[PBEsol] Si: silicon with 1 O and 2 H added, and 1 Si removed, structure ce154e: energy difference ΔE with respect to the starting configuration = 0.13 eV